First-principles data

r2SCAN run on B12 Ce1 in Fm-3m, cubic, (210)-oriented surface finished: surface energy = 2.91 J/m²
r2SCAN run on Cu2 Ge4 Tb3 in C2/m, monoclinic, (310)-oriented surface (remark: on (310), next to Cu and Tb) finished: barrier to splitting adsorbed H2O in r2SCAN = 0.29 eV, transition-state energy for splitting H2O in r2SCAN = -0.679 eV, energy of H2O's fragments side by side in r2SCAN = -1.90 eV
r2SCAN+rVV10 run on Cu11 Th3 in Immm, orthorhombic finished: elongation of the equilibrium shape = 1.05, flatness of the equilibrium shape = 1.006, share of the equilibrium shape on its main form of face = 38 %, mean surface energy of the equilibrium shape = 1.66 J/m², formation energy of a 5 nm particle = 0.081 eV per atom, sphericity of the equilibrium shape = 0.96
r2SCAN+U run on C1 Cr4 O32 P8 Sn3 in Cm, monoclinic (remark: the magnetic order is undecided) finished: largest atomic moment = 3.07 μB, magnetisation = 0.29 T, lead of parallel spins over the best other order = 0.0 meV per magnetic atom
r2SCAN run on Y5Si4 in Cmce (remark: the magnetic order is undecided) finished: net moment = 0.06 μB per atom
r2SCAN+rVV10 run on Ag1 Ho1 S1 Te1 in P3m1, trigonal, (11-20)-oriented surface (remark: 4f levels left out) finished: semilocal electron affinity = 3.14 eV, semilocal ionisation energy = 4.75 eV
r2SCAN+rVV10 run on Ca1 In2 S4 in Pnma, orthorhombic finished: bulk modulus = 76 GPa
r2SCAN run on S1 Sc3 Te2 in Immm, orthorhombic finished: bulk modulus = 71 GPa
r2SCAN run on Ag2 Cd1 Th1 in Fm-3m, cubic, (110)-oriented surface finished: work function = 3.64 eV
r2SCAN run on K2 P2 Pd3 in Cmcm, orthorhombic finished: theoretical band gap = 0.00 eV
BEEF-vdW, on RPBE's structures run on B6 Ta3 Ti2 in Amm2, orthorhombic, (001)-oriented surface, slab: large finished: adsorption energy of O by BEEF-vdW = -2.39 eV
r2SCAN run on Er1 Sn1 Zr2 in Cmcm, orthorhombic finished: density = 8.19 g/cm³, energy above competing phases = 163 meV/atom, states at Fermi level = 1.00 per eV per atom
r2SCAN run on Al4 Sc1 Ta2 in I4/mmm, tetragonal finished: root-mean-square Fermi velocity = 5.49 10⁵ m/s, plasma frequency along a = 3.82 eV, plasma frequency along b = 3.82 eV, plasma frequency along c = 4.10 eV
r2SCAN run on Mn3 Si1 Ta2 in P6_3/mmc, hexagonal finished: shear modulus = 133 GPa, Young's modulus = 327 GPa
r2SCAN run on Lu1 O3 Sm1 in Pnma, orthorhombic finished: shear modulus = 76 GPa, Young's modulus = 196 GPa
r2SCAN run on Ba3 Nb1 O15 Ta4 in P4/mbm, tetragonal finished: bulk modulus = 186 GPa
r2SCAN run on Co3 Fe3 Ga6 Zr1 in P-1, triclinic finished: shear modulus = 77 GPa, Young's modulus = 194 GPa
r2SCAN run on Cu2 Sn1 Zr1 in P6_3/mmc, hexagonal, (10-10)-oriented surface finished: surface energy = 1.53 J/m²
r2SCAN run on Al3 Eu1 Pd2 in P6/mmm, hexagonal finished: bulk modulus = 105 GPa
HSE06 run on Pb2B2O5 in P1 finished: theoretical band gap = 3.76 eV
r2SCAN+rVV10 run on Bi3GeSe6 in Cmc21, (111) surface finished: surface energy = 0.34 J/m²
PBEsol run on Hg4 Mn1 Se1 Te4 in I-4, tetragonal finished: volume = 32.1 Å³ per atom
HSE06 run on Hf1 Nb1 O4 in C2/m, monoclinic finished: theoretical band gap = 1.40 eV
r2SCAN run on Ag2 Ga1 In1 Te4 in I-4, tetragonal finished: density = 5.84 g/cm³, energy above competing phases = 1 meV/atom, cohesive energy = 2.86 eV/atom
HSE06 run on layered LiCrO2 in R-3m, rhombohedral finished: theoretical least direct gap = 5.03 eV
r2SCAN+D4 run on As3 La1 Zn3 in Pnma, orthorhombic finished: net moment = 0.00 μB per atom
r2SCAN run on Mn1 Sb2 V1 in P-3m1, trigonal (remark: with most of the surface rearranged) finished: mean surface energy of the equilibrium shape = 0.69 J/m², share of the equilibrium shape on its main form of face = 89 %, flatness of the equilibrium shape = 1, elongation of the equilibrium shape = 1.251, sphericity of the equilibrium shape = 0.84, formation energy of a 5 nm particle = -0.081 eV per atom
HSE06 run on ordered CdTe0.75S0.25 in Pmm2, orthorhombic finished: theoretical least direct gap = 1.35 eV
r2SCAN run on Ca2 Mg1 O8 P2 in P2_1/c, monoclinic finished: energy of formation = -3.04 eV per atom
r2SCAN run on Cl1 O4 Sr2 V1 in Pbcm, orthorhombic finished: net moment = 0.00 μB per atom
G0W0@r2SCAN run on Al4 S7 Zn1 in Pmn2_1, orthorhombic finished: theoretical excess of the least direct gap over the band gap by G0W0, before the exciton = 0.09 eV
HSE06 run on La15ScMo8O48 in Cm finished: net moment = 0.00 μB per atom